First-principles data

SiH2 adsorbed on a bare CoSi2(111) slab with a Si-Co-Si surface trilayer, coverage 0.91 per nm², intact by RPBE -> shortest Si-Co bond length between adsorbate and surface 2.29 Å